Simulation summary

We ran TPSS on PdInSn$_{2}$ (space group #164) (+2.4% isotropic strain within the (10$\bar{1}$0) plane) and found that its electronic density of states near the Fermi level (within about 0.2 eV) is 0.404 states/eV per atom, its average Fermi velocity is 7.763 10⁵ m/s, its strain energy is 5.427 meV per atom and its avg. in-plane stress (+ = tension) is 1.876 GPa.
When MoGeSi (space group I4mm) is calculated with DFT-PBE (remark: doubtful), the electronic density of states near the Fermi level (within about 0.2 eV) is 0.122 states/eV per atom.
When Ta4NbC5 (space group R-3m) is calculated with DFT-PBE, the electronic density of states near the Fermi level (within about 0.2 eV) is 0.355 states/eV per atom.
When SnCdS$_{2}$ (space group #99) (keeping the SnZnS$_{2}$ lattice) is calculated with rev-vdW-DF2 (remark: doubtful), the electronic density of states near the Fermi level (within about 0.2 eV) is 0.189 states/eV per atom.
When Nb2W3C2N3 (space group P-6m2) (+1% biaxial strain in the (0001) plane) is calculated with DFT-PBE, the electronic density of states near the Fermi level (within about 0.2 eV) is 0.269 states/eV per atom, the strain energy is 4.971 meV per atom and the avg. in-plane stress (+ = tension) is 7.427 GPa.
We ran DFT (LDA) on HfSnTe4 (space group P2/m, No. 10) and found that its electronic density of states near the Fermi level (within about 0.2 eV) is 0.466 states/eV per atom.
We ran DFT-PBE on B2 cobalt monoaluminide (P = 6 GPa) and found that its electronic density of states near the Fermi level (within about 0.2 eV) is 0.372 states/eV per atom.
We ran DFT-PBEsol on a 2D form of tantalum(IV) sulfide and found that its electronic density of states near the Fermi level (within about 0.2 eV) is 0.731 states/eV per atom and its in-plane ⟨Y$_{2D}$⟩ is 107.3 N/m.